Compound & Space group & Case & Theory & Remark & Result \\
\hline
AlIn₃Sb₂Bi₂ & Fmm2 & uniaxial [010] strain of -2% & PBEsol & - & density of states within about 0.2 eV of the Fermi level 0.293 states/eV per atom \\
P & Cmce & at 0.5 GPa & LDA & - & density of states within about 0.2 eV of the Fermi level 0.071 states/eV per atom \\
IrPt & P4/mmm & - & r2SCAN & - & volume 14.7 Å³ per atom \\
NaSbTe2 & R-3m & - & PBE & doubtful: it includes the strain energy of another functional's geometry & energy relative to the P3m1 structure -112.5 meV/atom \\